crystal & space group & method & result & observed \\
\hline
silver tantalum oxide (Ag2Ta4O11) & R-3c & DFT (r2SCAN) & density 9.00 g/cm³; energy above competing phases -13 meV/atom; cohesive energy 6.65 eV/atom & - \\
silver zinc indium selenide (AgZnInSe3) & Cm & r²SCAN+rVV10 & density 5.64 g/cm³; energy above competing phases 18 meV/atom; cohesive energy 3.19 eV/atom & - \\
Cr3Si-type Mo3Os & - & DFT (r2SCAN) & density 12.94 g/cm³; energy above competing phases 22 meV/atom; cohesive energy 6.21 eV/atom; states at Fermi level 0.91 per eV per atom & density = 13.1 g/cm³ (approximate) \\
CuMg2GaTe4 & I-42m & DFT (r2SCAN) & density 4.71 g/cm³; energy above competing phases 39 meV/atom; cohesive energy 3.07 eV/atom & - \\
intermetallic LiTiGa6 & P4/mmm & DFT (r2SCAN) & density 6.38 g/cm³; energy above competing phases 53 meV/atom; cohesive energy 3.18 eV/atom; states at Fermi level 0.29 per eV per atom & - \\
germanium tetrafluoride & I-43m & r²SCAN+rVV10 & density 3.37 g/cm³; energy above competing phases 25 meV/atom; cohesive energy 4.07 eV/atom & density = 3.148 g/cm³ (solid) \\
magnesium cadmium tin phosphide (MgCdSn2P4) & I-4 & DFT (r2SCAN) & density 4.09 g/cm³; energy above competing phases -1 meV/atom; cohesive energy 3.15 eV/atom & - \\
copper cadmium gallium telluride (CuCd2GaTe4) & I-42m & r²SCAN+rVV10 & density 5.90 g/cm³; energy above competing phases 24 meV/atom; cohesive energy 2.87 eV/atom & - \\
intermetallic Mg3Pd4Au & Cmmm & DFT (r2SCAN) & density 9.20 g/cm³; energy above competing phases -17 meV/atom; cohesive energy 3.78 eV/atom; states at Fermi level 0.21 per eV per atom & - \\
S2Sc3Se2 & C2/m & DFT (r2SCAN) & density 3.97 g/cm³; energy above competing phases 2 meV/atom; states at Fermi level 0.29 per eV per atom & - \\
cesium copper selenide (CsCu4Se3) & P4/mmm & DFT-PBEsol & density 6.42 g/cm³; energy above competing phases 27 meV/atom; states at Fermi level 0.39 per eV per atom & - \\
intermetallic Zr5Ga3 & P6_3/mcm & DFT (r2SCAN) & density 6.75 g/cm³; energy above competing phases 4 meV/atom; cohesive energy 5.20 eV/atom; states at Fermi level 0.63 per eV per atom & - \\
Mg2SbN & P63/mmc & r²SCAN+rVV10 & density 4.63 g/cm³; energy above competing phases 29 meV/atom; cohesive energy 3.50 eV/atom; states at Fermi level 0.10 per eV per atom & - \\
Cd3Cl2O6Te2 & C2/m & r²SCAN+D4 & density 5.22 g/cm³; energy above competing phases 47 meV/atom & - \\
AgN2P & I-42d & r²SCAN+rVV10 & density 6.33 g/cm³; energy above competing phases 86 meV/atom; cohesive energy 4.30 eV/atom & - \\
CaFe2O4-type CaO4V2 & - & DFT (r2SCAN) & density 4.65 g/cm³; energy above competing phases -56 meV/atom; cohesive energy 6.13 eV/atom & - \\
bismuth iron oxide (BiFeO4) & I4_1md & r²SCAN+U & density 7.49 g/cm³; energy above competing phases 43 meV/atom & - \\
AsGeTe2Zr2 & P-4m2 & r²SCAN+rVV10 & density 6.81 g/cm³; energy above competing phases 15 meV/atom; cohesive energy 4.98 eV/atom; states at Fermi level 0.25 per eV per atom & - \\
ABW-type AlO4RbSi & - & r²SCAN+rVV10 & density 3.22 g/cm³; energy above competing phases -48 meV/atom; cohesive energy 6.03 eV/atom & density = 3.14 g/cm³ \\
zinc indium aluminum sulfide (ZnInAlS4) & R3m & r²SCAN+rVV10 & density 3.80 g/cm³; energy above competing phases 97 meV/atom; cohesive energy 3.83 eV/atom & - \\
CHf3Si & Cmcm & r²SCAN+rVV10 & density 11.74 g/cm³; energy above competing phases 41 meV/atom; cohesive energy 7.41 eV/atom; states at Fermi level 0.47 per eV per atom & - \\
chalcopyrite N2NaP & I-42d & DFT (r2SCAN) & density 3.18 g/cm³; energy above competing phases -214 meV/atom; cohesive energy 4.31 eV/atom & - \\
beryllium cadmium tin phosphide (BeCdSn2P4) & I-4 & r²SCAN+rVV10 & density 4.49 g/cm³; energy above competing phases 24 meV/atom; cohesive energy 3.50 eV/atom & - \\
silver magnesium aluminum telluride (AgMgAlTe3) & Cm & r²SCAN+rVV10 & density 4.79 g/cm³; energy above competing phases 25 meV/atom; cohesive energy 3.29 eV/atom & - \\